DFT results

- AuNb2Ti5 [I4/mmm], neutral Ti vacancy defect (next to 8 Ti), 32-atom supercell: DFT (PBEsol) electronic DOS in a window of about ±0.4 eV centered on the Fermi energy 1.410 states/eV per atom
- Cu3CoTi4 [I4mm], neutral Ti vacancy defect (site 2 of 3), 32-atom supercell: HSE06 hybrid DFT electronic DOS in a window of about ±0.4 eV centered on the Fermi energy 0.533 states/eV per atom